At the r2SCAN+rVV10 level, the etch step (*Si)SiCl3 + Cl(g) → *Si• + SiCl4(g) (Cl• breaking the last Si-Si back bond; once the site has reacted with 2 Cl2) on Si0.5Ge0.5(100)-(2×1), with one Cl on each dimer atom (1.22 nm² cell) (remark: not checked against measurements; includes the strain of a crowded layer; one random arrangement of the alloy; other bonds change too) shows a ΔE_des of the gaseous product of 0.32 eV.
According to rev-vdW-DF2//r2SCAN+rVV10, the reaction O-AlMe2* + H2O → O-AlMe(OH)* + CH4 (co-reactant's ligand exchange; following O-H* + AlMe3 → O-AlMe2* + CH4; the grafted Al is bonded to one O and one OH of the surface) on α-cristobalite SiO2(101) surface with a single-silanol density of 4.9 nm⁻² (1.63 nm² supercell) (remark: not checked against measurements; includes a rearrangement after desorption) has an energy of desorption of the gaseous product of -0.29 eV.
According to RPBE//r2SCAN+rVV10, the ligand transfer F* + Hhfac → hfac* + HF, which hands hfac to a top Hf atom (originally bonded to 5 F and 3 O) on F-terminated m-HfO2(-111) (18.3 F nm⁻²) (1.31 nm² supercell) (remark: not checked against measurements; includes a rearrangement after desorption; the starting site has a lower form; the surface is metastable, as it has a lower form) has a ΔE_des of the gaseous product of -0.13 eV.
According to RPBE//r2SCAN+rVV10, the reaction Ga(C2H5)2* → GaC2H5* + H* + C2H4(g) (β-hydride elimination; the group's β H atom goes to a surface Si atom that is three or more bonds from its site) at the two atoms of one dimer (Si-Ga(C2H5)2 and Si-H) on otherwise uncovered silicon (001) surface with 2×1 periodicity (2.36 nm² supercell) (remark: not checked against measurements; the surface rearranged as it relaxed) has an energy of desorption of the gaseous product of 0.01 eV.